[Ru(C3H2O4)2(H2O)2]²⁻ dissolved in water, octahedral, singlet, ligand bound by 4 carboxyl O; ligand, in any protonation state: malonate by ωB97M-V/SMD//B3LYP-D4 with no outer waters -> lowest Wiberg bond order from Ru to the ligand's carboxyl O 0.32, highest Wiberg bond order from Ru to the ligand's carboxyl O 0.35, Wiberg bond order from Ru to water 0.24